Calculated properties

crystal  system  theory  remark  pK_a at 25 °C
acid dissociation [Ru(C<sub>6</sub>H<sub>4</sub>O<sub>2</sub>)(H<sub>2</sub>O)<sub>4</sub>]⁺ ⇌ [Ru(C<sub>6</sub>H<sub>4</sub>O<sub>2</sub>)(OH)(H<sub>2</sub>O)<sub>3</sub>] + H⁺ in water  ligand, in any protonation state: catecholate  ωB97M-V/C-PCM//B3LYP-D4 with no outer waters and a literature proton hydration energy  the same calculation in ωB97M-V/SMD missed its lab check  -0.4